First-principles data

aluminum nitride in F-43m, mode I cleavage on (110), both surfaces Al–N terminated, initial interplanar distance 1.54 Å at the cleavage plane
functional: r2SCAN
remark: on a k-mesh that may miss the band edges
theoretical band gap at a rigid opening of 1.05 Å: 3.32 eV
theoretical band gap at a rigid opening of 1.4 Å: 2.78 eV
theoretical band gap at a rigid opening of 1.9 Å: 2.24 eV
theoretical band gap at a rigid opening of 2.6 Å: 1.92 eV
theoretical band gap at a rigid opening of 3.6 Å: 1.85 eV

amorphous oxide with a metal composition of In:Ga:Zn = 2:1:2, In atom (bonded to 6 O; 3.85 Å from the defect) at interstitial H (charge +1; as a hydroxyl; nearest metals Zn at 2.5 Å, In at 2.6 Å, In at 2.7 Å, Zn at 2.9 Å and In at 3.1 Å)
functional: r2SCAN
remark: not checked against measurements; a learned potential made the glass; without the cell's charged background, about 0.2 eV higher per unit of positive charge; with the core hole its sign may differ
initial-state In 1s binding energy relative to the average for indium in the defect-free film: 0.06 eV
defect-induced initial-state shift in the In 1s binding energy of the same atom: -0.06 eV

aqueous-phase H2PO4⁻ attack cleaving the Si–O linkage of a Si(OH)3-OAs(OH)2 cluster representing arsenic-doped oxide, 3 additional explicit H₂O, etchant at 1 mol L⁻¹, associative reaction path
functional: ωB97M-V/SMD//B3LYP-D4
remark: this method missed its lab check
gas-phase ΔEel part of the activation Gibbs energy at 25 °C: -111.2 kJ mol⁻¹
solvation contribution to the Gibbs free energy of activation (implicit solvent, 25 °C): 108.7 kJ mol⁻¹
ZPE correction to the activation free energy at 25 °C: 1.8 kJ mol⁻¹
thermal enthalpy term in the activation free energy at 25 °C: -2.2 kJ mol⁻¹
contribution of the entropy of activation to ΔG‡ at 25 °C (−TΔS‡): 59.6 kJ mol⁻¹

monoclinic hafnium oxide, V_O–S_O, charge -2, on the O site with 3 Hf at 2.04 to 2.14 Å, atom: Hf with 5 O at 2.08 to 2.24 Å and 1 S at 2.41 Å, 2.1 Å from the defect
functional: r2SCAN ΔSCF
remark: such values missed their lab check, which had only other elements; the frozen core may make Hf's shifts 10 to 20% too large; less sure, as charge may have moved towards the hole
Hf 4f core-level binding energy shift from the defect-free crystal: -2.05 eV
ΔEB(Hf 4f) due to final-state effects (vs. the pristine host): -1.16 eV

silicon, O_i–Pt_Si, minimum-energy configuration at every charge state
functional: DD-r2SCAN
charge-state -1 relaxation volume, Fermi level pinned to the valence band edge: 10.1 Å³
relaxation volume (charge state -1, electron reservoir at the CBM): 12.8 Å³
(dE_f/dε_∥)_min over orientations, (001) biaxial strain, tension positive, q = -1, EF = E_VBM: -126 meV/%
(dE_f/dε_∥)_max over orientations, (001) biaxial strain, tension positive, q = -1, EF = E_VBM: 16 meV/%
dE_f/dε for uniaxial stress ∥ [110] (ε > 0 in tension, q = -1, EF = E_VBM, min. over orientations): -141 meV/%
upper limit over orientations of the formation energy vs. tensile strain slope, uniaxial stress along [110], charge -1, Fermi energy at the valence band edge: 23 meV/%

amorphous oxide with a metal composition of In:Ga:Zn = 10:1:1, O atom (bonded to 3 In; 3.23 Å from the defect) at an O vacancy with one H 2.3 Å away (charge -1; as H on metal; the missing O was bonded to 3 In; the metals nearest to the vacant site are In at 1.5 Å, In at 1.9 Å, In at 2.3 Å, In at 3.1 Å and In at 3.5 Å)
functional: r2SCAN
remark: not checked against measurements; a learned potential made the glass; it may ionize in a larger cell; metals trap two of the electrons, and in HSE06 such forms are almost never as stable as charge +1; without the cell's charged background, about 0.2 eV higher per unit of positive charge; with the core hole its sign may differ
initial-state O 1s binding energy relative to the average for oxygen in the defect-free film: -0.46 eV
defect-induced initial-state shift in the O 1s binding energy of the same atom: 0.00 eV

gas-phase dissociation TeCl(NEt2) → TeCl + NEt2
functional: PBE0-D3(BJ)//ωB97X-D3(BJ)
remark: not checked against measurements
energy required to break the bond at T = 0 K: 1.90 eV

cubic yttrium oxide, Co_Y center, charge -2, spin 1, on the Y site with 6 O at a mean 2.28 Å, about C1 symmetry, nucleus: O with 4 Y at 2.24 to 2.30 Å, 3.74 Å from the atom with the most spin
functional: HSE06
¹⁷O isotropic hyperfine coupling constant: 3.23 MHz
axial component of the ¹⁷O hyperfine tensor, (A∥ − A_iso)/2: 0.52 MHz
¹⁷O quadrupolar coupling constant CQ: -0.75 MHz
η_EFG: 0.87
spin-up minus spin-down electron count in the atom's Voronoi cell: -0.026 electrons
integrated s spin density inside the atomic PAW sphere: -0.001 electrons

zircon (ZrSiO4), F_O center, charge 0, spin 1/2, about Cs symmetry, nucleus: Zr with 7 O at 2.12 to 2.34 Å, with the most spin
functional: r2SCAN on HSE06 geometries
remark: hardly checked against measurements for such a metal; this charge is never the stable one; much of the isotropic part may be the PAW potential's error; the isotropic part is numerically unsure by about 3 MHz; the orbital term is left out, and may be large; the isotropic part lacks core polarization; in a test radical the isotropic part was over 25% off the all-electron value
⁹¹Zr isotropic hyperfine coupling constant: 117 MHz

*RhCl(PF3)2 → *Rh(PF3)2 + *Cl over Rh(100)
functional: rev-vdW-DF2
remark: this method missed its lab check; a bond is so stretched that an adsorbate may be little more than its pieces; it probably has a faster way to split
activation barrier relative to the adsorbed reactant: 0.21 eV

aqueous [GeCl(OH)(H2O)] complex, singlet trigonal-pyramidal species
functional: ωB97M-V/SMD//B3LYP-D4 with 12 explicit outer waters
total outer-water charge (IAO): 0.06 e

α-alumina, Zr_Al–Ge_Al, charge state -2
functional: r2SCAN
O Bader charge (mean of 3 atoms, 2.0 Å from defect centre): -1.53 e
O Bader charge (mean of 3 atoms, 2.6 Å from defect centre): -1.61 e
Al Bader charge (mean of 3 atoms, 3.2 Å from defect centre): 2.52 e
O Bader charge (mean of 3 atoms, 3.3 Å from defect centre): -1.62 e
net Bader charge of one aluminum atom located 3.9 Å from the centre of the defect: 2.43 e
net Bader charge of one oxygen atom located 4.2 Å from the centre of the defect: -1.70 e

α-cristobalite SiO2(101) slab bearing 4.9 single silanols (≡Si-OH) per square nanometer of surface, band of the C-C stretch of CH3 bonded to C (mixed with the rock of CH3 bonded to C; the lower in wavenumber of 2 such; 3 modes per cell) at the reacting site after the step O-H* + Hf(OEt)4 → O-Hf(OEt)3* + EtOH, lateral cell size 1.6 nm²
functional: r2SCAN+rVV10
remark: such values missed their lab check in r2SCAN+rVV10; the product may have lower forms
harmonic wave number of the lowest-energy mode in the band: 915 cm^-1
ω_harm (highest mode of the band): 934 cm^-1

amorphous Si2N2O with 1.7 NH2, 3.4 OH and 3.4 NH per nm², etch step (*N)(*O)2Si(OH) + H2O(g) → (*N)(*O)Si(OH)2 + *OH (H2O breaking the Si-O back bond, with a neighbouring group of the surface as the proton's relay), at the Si that starts bonded to O at 1.62, O at 1.63, O at 1.63 and N at 1.71 Å, whose 1.63 Å bond breaks, 1.18 nm² cell
functional: HSE06-D3(BJ)//r2SCAN+rVV10
remark: its edge-sharing tetrahedra may be unusually reactive; one patch of a glass that a learned potential made; one site of one small amorphous model; the surface is metastable, as it has a lower form
theoretical E_gap (thin slab, incl. surface states, products adsorbed): 5.13 eV

gas-phase dissociative ionization e⁻ + NiCl2(NHMe2) → NiCl(NHMe2) + Cl⁺ + 2 e⁻
functional: CCSD(T)//ωB97X-D3(BJ)
remark: not checked against measurements
thermochemical threshold at 0 K: 16.22 eV

GaP:Mg (F-43m, N_Mg = 7.7×10²⁰ cm⁻³, 3.12% of Ga sites), regularly spaced neutral dopants, constrained to the pristine r2SCAN cell, no SO coupling
functional: HSE06 on r2SCAN geometries
remark: this method missed its lab check
theoretical doped-minus-undoped band gap difference using the host-like band edges: -0.033 eV